When the reaction CBr4(g) → CBr3* + Br* (dissociative adsorption; CBr3 goes to the P atom and Br to the In atom) at two bonded surface atoms (bare In and bare P) on (111)A-oriented InP with a clean 2×2 surface (A = 1.80 nm² per surface cell) is calculated with RPBE//r2SCAN+rVV10 (remark: not checked against measurements), the precursor-state adsorption energy before reaction (negative = bound) is 0.23 eV and the E(product) − E(separated reactants) is -0.05 eV.
When the reaction Si-N + H2 → Si-H + H-N of one molecule with one Si-N bond in Hf₂Si₂O₅N₂ in the amorphous state (at one 1.68 Å bond picked as typical, with the attacked Si bonded to 2 O and 2 N, and the leaving N to 2 Si and 1 Hf at angles of 126° and 134° to the bond, at the transition state) is calculated with r2SCAN+rVV10 (remark: a learned potential made the glass; the attacked bond doesn't fully break; a higher saddle may lie on the way), the QTAIM charge of the attacked Si center is 3.14 e, the Bader effective charge of the departing N atom is -2.02 e, the Bader effective charge of the attacking H atom from the molecule is -0.59 e and the partial charge (Bader) on the transferred H is 0.38 e.
When an O atom (neighbours Zn at 1.91 Å (which has 4 O), Zn at 1.98 Å (4 O), Zn at 2.01 Å (4 O), Zn at 2.20 Å (4 O); 2.67 Å from the defect) at interstitial H (charge -1; as H on metal; nearest metals Zn at 1.6 Å, Zn at 2.4 Å, Zn at 2.4 Å, Zn at 2.7 Å and Zn at 3.2 Å) in amorphous ternary oxide containing indium and zinc in a mole ratio of 1 to 3 is calculated with r2SCAN meta-GGA (remark: not checked against measurements; a learned potential made the glass; usually not the lowest form at this charge; includes a lasting rearrangement of the glass; without the cell's charged background, about 0.2 eV higher per unit of positive charge; with the core hole its sign may differ), the initial-state O 1s core-level shift (CLS) from the mean O binding energy in the defect-free film is -0.19 eV and the change in the atom's initial-state O 1s binding energy on introducing the defect is -0.42 eV.
When a single tin adatom on the (111) surface of TiN with a full monolayer of oxygen where the next nitrogen layer would be is calculated with transition-state theory on rev-vdW-DF2 with r2SCAN+rVV10's prefactor (remark: the same calculation in r2SCAN+rVV10 missed its lab check on barriers; an idealized termination), the adatom hop rate per path along the easy diffusion direction at 25 °C is 5e+07 s⁻¹, the adatom hop rate per path along the easy diffusion direction at 100 °C is 4.5e+08 s⁻¹, the adatom hop rate per path along the easy diffusion direction at 250 °C is 5.4e+09 s⁻¹ and the adatom hop rate per path along the easy diffusion direction at 400 °C is 2.1e+10 s⁻¹.
We ran LDA on PBEsol geometries on random substitution of aluminum by rhodium in Al₃Sc in Pm-3m, cubic (c = 12.0/100 per lattice site, or 16% relative to Al sites only) and found that its Fermi-level DOS per atom is 0.46 states/(eV atom).
When one Cs atom on free-standing monolayer 1T-TiS2 with two S vacancies, one in each face and as close as they can be is calculated with RPBE on r2SCAN+rVV10 geometries (remark: not checked against measurements; the empty opening is metastable; assumes that the spin changes freely), the barrier to cross the sheet from its landing position is 3.36 eV.
We ran r2SCAN+rVV10 on a cobalt-for-lead substitution in galena (PbS) and found that its unpaired electron count at charge 0 is 3, its unpaired electron count at charge -1 is 2, its m_loc(Co), q = 0, PAW-sphere projection is 2.45 Bohr magnetons and its m_loc(Co), q = -1, PAW-sphere projection is 1.92 Bohr magnetons.
We ran DFT (PBEsol) on As on a Si site at the Si-terminated CoSi₂(111)/N-terminated wurtzite AlN(000-1) coincidence interface (solute coverage 1 atom per 1.10 nm², 9:13 coincidence cell, 13.9° rotation, AlN strained 0.7% and 0.7%) (remark: not checked against measurements; an idealized interface, with no sites tried inside the AlN) and found that its solute segregation energy to the energetically preferred site from a substitutional site in bulk CoSi₂ (negative if bound) is -0.47 eV.
When Ca on Ga's site next to Cl on O's site in β-Ga2O3 in C2/m (in its lowest form at each charge) is calculated with r2SCAN meta-GGA (remark: the supercell may bias an open shell's anisotropy; not checked against measurements), the lowest eigenvalue of the elastic dipole tensor in charge state +2, with the Fermi level at the VBM (positive for lattice expansion) is 17.1 eV, the median eigenvalue of Pij for q = +2 and EF = Ev (positive = lattice expansion) is 22.5 eV and the elastic dipole tensor, max. principal value (q = +2, EF at VBM, > 0 for expansion) is 26.0 eV.
We ran HSE06 ΔSCF on r2SCAN+rVV10 geometries on a surface Al atom (bonded to 2 F and O, and to F of the adsorbate; level with the adsorbate-free surface's top heavy atom) beside reacted CF2 (split into CF (on Al and O) and F (on Al)) on amorphous Al₂O₃ surface at a coverage of 7.2 F atoms per nm² (adsorbed at an areal density of 0.90/nm²) (remark: its lab check passed, but had no case like this; one small patch, and a learned potential made the glass; the surface is metastable, as it has a lower form; other products may be lower) and found that its Al 2p3/2 CLS relative to the substrate component is 0.14 eV.
When NiCl₂ adsorbed on (111)-oriented, Ni/Si-terminated NiSi after prior adsorption of 2.6 H atoms per nm² (in-plane cell area 1.16 nm²) is calculated with optB88-vdW//rev-vdW-DF2 (remark: the same calculation in rev-vdW-DF2 missed its lab check on clean surfaces; the layer rearranges into a higher form than its reference, and a lower one may exist; it may split as it lands), the surface binding energy of the adsorbate, Eb (negative if bound) is -3.89 eV and the ΔE_ads relative to the clean surface (positive = weaker adsorption) is 0.14 eV.
When CHCHNH on Co/Si-terminated CoSi₂(110) is calculated with RPBE//rev-vdW-DF2 (remark: the same calculation in rev-vdW-DF2 missed its lab check), the formation energy w.r.t. CH₄(g) + NH₃(g) + H₂(g) is 2.47 eV.
We ran HSE06 hybrid DFT on a Ge dangling bond back-bonded to three Ge atoms near the Al₂O₃/Ge(001) interface (0.6 Å into the Ge from interface 2, the lower (001) face of Ge against Al2O3, total charge -1, reaction: Ge-H + H in a bond of the channel → bare Ge + H2) (remark: one path at one site in one model; the bonds that change differ from those named; not checked against measurements) and found that its ETS − EIS is 0.65 eV.
We ran HSE06 ΔSCF on r2SCAN geometries on an O atom (neighbours Zn at 1.99 Å (which has 5 O), Zn at 2.00 Å (4 O), Zn at 2.01 Å (4 O), Zn at 2.03 Å (4 O)) in amorphous ternary oxide containing indium and zinc in a mole ratio of 1 to 5 (non-defective cell, melt-quench realization 3) (remark: not checked against measurements; a learned potential made the glass) and found that its ΔBE(O 1s) relative to the O mean in the defect-free film is 0.16 eV.
We ran harmonic transition-state theory on RPBE//rev-vdW-DF2 on the reaction NiCp(NO)* → Ni(cyclo[CCHCHCHCH])(NO)* + H* on Ni-terminated δ-Ni2Si(100) (axes b < a < c) precovered with 2.9 N(CH3)2 per nm² (in-plane cell area 1.05 nm²) (remark: the layer rearranges into a higher form than its reference, and a lower one may exist; an adsorbate's ring lies on the surface, and has nearly left its metal; the surface itself rearranges; may be too fast, as any rise to the separated fragments isn't counted) and found that its lg(k_fwd/s⁻¹) at 200 °C is 5.1, its lg(k_fwd/s⁻¹) at 300 °C is 6.7 and its lg(k_fwd/s⁻¹) at 400 °C is 7.9.
When a Zn atom (bonded to 4 O; 2.32 Å from the defect) at interstitial H (charge -1; as a hydroxyl; nearest metals Zn at 2.3 Å, In at 2.5 Å, Zn at 2.6 Å, In at 2.8 Å and In at 2.8 Å) in amorphous In-Ga-Zn oxide (In:Ga:Zn = 2:1:3) is calculated with HSE06 on r2SCAN geometries (remark: such values missed their lab check; a learned potential made the glass; it may ionize in a larger cell; metals trap two of the electrons, and in HSE06 such forms are almost never as stable as charge +1), the zinc-67 quadrupolar coupling C_Q is -20.8 MHz.